We ran r2SCAN+rVV10 on Ga2Sb2S3Te3 [R-3m] and found that its electronic density of states near the Fermi level (within about 0.2 eV) is 0.193 states/eV per atom.
We ran r²SCAN on InAl4N2P3 [R3m] (+2% biaxial strain in the (10-10) plane) and found that its cell volume per atom is 17.7 Å3/atom.
When Sr5MgS6 [C2/m] (+2.4% uniaxial strain along [010]) is calculated with PBEsol, the E_strain is 3.374 meV atom⁻¹ and the σ_uniaxial (tensile > 0) is 1.789 GPa.
We ran PET-OMat-S+D3(BJ) (machine-learned potential) on monoclinic TiS2Br2 [No. 12] and found that its formation energy from the elements is -1.19 eV/atom.